Simulation summary

OH-terminated α-Al₂O₃(0001) with 15.3 bridging OH nm⁻², band of the O-H stretch of hydrogen-bonded OH bonded to two Al and Hf (the higher in wavenumber of 2 such; one mode per cell) at the reacting site after the step O-HfCl3* + H2O → O-HfCl2(OH)* + HCl (earlier: HfCl4 binds at O-H and loses Cl as HCl), cell area 1.4 nm² by r2SCAN+rVV10 (remark: the product may have lower forms) → mean length of the bonds involved in the stretch 0.983 Å, Cartesian interatomic force constant along the bond 40.0 eV/Å², d(H···O) 2.04 Å